DFT results

Cu9HoMg2 in P6_3/mmc by r2SCAN → mean Bader basin volume (Ho) 15.8 Å³, mean Bader basin volume (Mg) 6.3 Å³, mean Bader basin volume (Cu) 15.7 Å³
O10PuU4 in R-3m by r²SCAN+U → mean Bader basin volume (U) 15.9 Å³, mean Bader basin volume (Pu) 16.1 Å³, mean Bader basin volume (O) 12.4 Å³
As2Cs2Ni in Cmcm by r²SCAN+rVV10 → mean Bader basin volume (Cs) 37.1 Å³, mean Bader basin volume (Ni) 15.7 Å³, mean Bader basin volume (As) 33.0 Å³
F11Ni6O in Pm by r²SCAN+U → mean Bader basin volume (Ni) 8.7 Å³, mean Bader basin volume (O) 12.3 Å³, mean Bader basin volume (F) 12.3 Å³
RbSiH in P21/m by r²SCAN+rVV10 → mean Bader basin volume (Rb) 30.1 Å³, mean Bader basin volume (Si) 30.1 Å³, mean Bader basin volume (H) 10.6 Å³
Sc2Se3 in C2/m by r2SCAN → mean Bader basin volume (Sc) 10.7 Å³, mean Bader basin volume (Se) 33.2 Å³
GaPdPt14 in Amm2 by r2SCAN → mean Bader basin volume (Pd) 14.0 Å³, mean Bader basin volume (Pt) 15.6 Å³, mean Bader basin volume (Ga) 10.4 Å³
CaGa6Sc5 in C2/m by r2SCAN → mean Bader basin volume (Ca) 13.4 Å³, mean Bader basin volume (Sc) 12.5 Å³, mean Bader basin volume (Ga) 26.0 Å³
Cu4Ga3La2Rh in P-4m2 by r2SCAN → mean Bader basin volume (La) 21.6 Å³, mean Bader basin volume (Rh) 20.5 Å³, mean Bader basin volume (Cu) 16.0 Å³, mean Bader basin volume (Ga) 17.6 Å³
BaPdPtZn in R3m by r2SCAN → mean Bader basin volume (Ba) 28.0 Å³, mean Bader basin volume (Pd) 23.1 Å³, mean Bader basin volume (Pt) 26.4 Å³, mean Bader basin volume (Zn) 16.5 Å³
Ni2InTaO6 in R3 by r²SCAN+U → mean Bader basin volume (Ni) 9.0 Å³, mean Bader basin volume (In) 11.5 Å³, mean Bader basin volume (Ta) 9.1 Å³, mean Bader basin volume (O) 12.1 Å³
RbCoScS3 in P21/m by r2SCAN → mean Bader basin volume (Rb) 27.3 Å³, mean Bader basin volume (Co) 12.0 Å³, mean Bader basin volume (Sc) 10.2 Å³, mean Bader basin volume (S) 30.4 Å³
Ca2NiRuSn4 in Amm2 by r2SCAN → mean Bader basin volume (Ca) 14.1 Å³, mean Bader basin volume (Ni) 17.6 Å³, mean Bader basin volume (Ru) 23.1 Å³, mean Bader basin volume (Sn) 26.4 Å³
Hf3Rh5 in Pbam by r2SCAN → mean Bader basin volume (Hf) 12.3 Å³, mean Bader basin volume (Rh) 18.4 Å³
Al4GaIrSc in P4/mmm by r2SCAN → mean Bader basin volume (Sc) 11.5 Å³, mean Bader basin volume (Ir) 41.2 Å³, mean Bader basin volume (Ga) 24.4 Å³, mean Bader basin volume (Al) 10.3 Å³
Ti6Ir5Ge in C2/m by r2SCAN → mean Bader basin volume (Ti) 9.3 Å³, mean Bader basin volume (Ir) 21.2 Å³, mean Bader basin volume (Ge) 17.8 Å³
K2MnSn3O8 in R3m by r²SCAN+U → mean Bader basin volume (K) 21.2 Å³, mean Bader basin volume (Mn) 10.9 Å³, mean Bader basin volume (Sn) 10.5 Å³, mean Bader basin volume (O) 16.1 Å³
tetragonal BMn2 by r2SCAN → mean Bader basin volume (Mn) 9.6 Å³, mean Bader basin volume (B) 8.3 Å³
Gd6FeCl10 in P-1 by r²SCAN+rVV10 → mean Bader basin volume (Gd) 18.5 Å³, mean Bader basin volume (Fe) 26.5 Å³, mean Bader basin volume (Cl) 32.2 Å³
In3Mg5Sr2 in Ibam by r2SCAN → mean Bader basin volume (Sr) 23.1 Å³, mean Bader basin volume (Mg) 14.7 Å³, mean Bader basin volume (In) 54.6 Å³
Cs2ThSnTe4 in P2/m by r²SCAN+rVV10 → mean Bader basin volume (Cs) 41.0 Å³, mean Bader basin volume (Th) 24.7 Å³, mean Bader basin volume (Sn) 26.7 Å³, mean Bader basin volume (Te) 49.0 Å³
Rh2TaV in P4/mmm by r2SCAN → mean Bader basin volume (Ta) 13.5 Å³, mean Bader basin volume (V) 10.2 Å³, mean Bader basin volume (Rh) 17.6 Å³
Ga2Mg3Rh in Immm by r2SCAN → mean Bader basin volume (Mg) 7.0 Å³, mean Bader basin volume (Rh) 26.6 Å³, mean Bader basin volume (Ga) 29.8 Å³
GaP2Pd7Te2 in I4/mmm by r2SCAN → mean Bader basin volume (Pd) 17.0 Å³, mean Bader basin volume (Ga) 12.5 Å³, mean Bader basin volume (P) 16.5 Å³, mean Bader basin volume (Te) 25.9 Å³
La2Pd3Zn2 in Cmcm by r2SCAN → mean Bader basin volume (La) 22.0 Å³, mean Bader basin volume (Pd) 23.9 Å³, mean Bader basin volume (Zn) 15.8 Å³
CoMnSi2 in P2_1 by r2SCAN → mean Bader basin volume (Mn) 10.3 Å³, mean Bader basin volume (Co) 11.2 Å³, mean Bader basin volume (Si) 11.4 Å³
PdPtZn6 in P4/mmm by r2SCAN → mean Bader basin volume (Pd) 17.5 Å³, mean Bader basin volume (Pt) 20.1 Å³, mean Bader basin volume (Zn) 12.3 Å³
Au14PdSb in Amm2 by r2SCAN → mean Bader basin volume (Pd) 16.1 Å³, mean Bader basin volume (Au) 17.8 Å³, mean Bader basin volume (Sb) 18.0 Å³
CeLaRu2Sn2 in Cm by r2SCAN → mean Bader basin volume (La) 22.1 Å³, mean Bader basin volume (Ce) 22.2 Å³, mean Bader basin volume (Ru) 22.1 Å³, mean Bader basin volume (Sn) 26.4 Å³
GeNb3 in P4_2/n by r2SCAN → mean Bader basin volume (Nb) 17.0 Å³, mean Bader basin volume (Ge) 18.9 Å³
Tl3LaY2S6 in C2/m by r²SCAN+rVV10 → mean Bader basin volume (Tl) 30.1 Å³, mean Bader basin volume (La) 20.9 Å³, mean Bader basin volume (Y) 14.6 Å³, mean Bader basin volume (S) 30.1 Å³
MgCr3(SO4)6 in R3 by r²SCAN+U → mean Bader basin volume (Mg) 4.6 Å³, mean Bader basin volume (Cr) 7.5 Å³, mean Bader basin volume (S) 3.4 Å³, mean Bader basin volume (O) 15.0 Å³